Simulation summary

r2SCAN+U predicts that Sr2FeF6 in P21/c has a saturation magnetisation μ_0M_s of 0.34 T.